Calculated properties

[DFT (r2SCAN)] YInO3 in No. 167: formation energy = -2.7 eV per atom
[DFT (r2SCAN)] Zr2TaAu in No. 47: formation energy = -0.3 eV per atom
[r2SCAN+rVV10] BeAl2Po4 in No. 82: electron DOS effective mass = 0.14 m_e, effective density of states in the conduction band at 300 K = 1.4e+18 cm⁻³, energy separation to the next conduction band = 0.35 eV, hole effective mass = 0.43 m_e, hole DOS mass mdh = 1.3 m_e, Nv at 300 K = 3.6e+19 cm⁻³
[DFT (r2SCAN)] FeRhIrZn in F-43m: DOS at the Fermi level = 0.32 per eV per atom
[DFT (r2SCAN)] PrPS in No. 62: smallest phosphorus–phosphorus separation d_min = 2.24 Å, shortest Pr–S distance = 2.86 Å
[DFT (r2SCAN)] PdAu2Sn4 in No. 12: mean atomic volume = 23 Å³/atom
[r2SCAN+rVV10 shifted to the HSE06 gap] TlSr2YCl8 in No. 10: E_onset (direct absorption, α = 1/μm) = 5.18 eV, calculated energy difference ΔE (absorption onset minus band gap) = 0.09 eV, E_onset (direct absorption, α = 10/μm) = 6.02 eV, α_dir(589 nm) = 0.00 per μm, ideal solar conversion efficiency of a 0.5 micron thick PV cell without phonon-assisted absorption = 0.0 %
[DFT (r2SCAN)] Ti5NbRh4 in No. 123: reflectance at a wavelength of 450 nm = 47 %, reflectance at a wavelength of 550 nm = 48 %, reflectance at a wavelength of 633 nm = 50 %, reflectance at a wavelength of 650 nm = 52 %